We ran r²SCAN on W_Ir at the Σ5 (310)[001] STGB of CsCl-type IrAl (one solute per 0.85 nm² of GB, occupying the Ir site that is most compressed) (remark: not checked against measurements) and found that its segregation energy relative to a substitutional site in bulk IrAl (negative = favorable segregation) is 0.84 eV.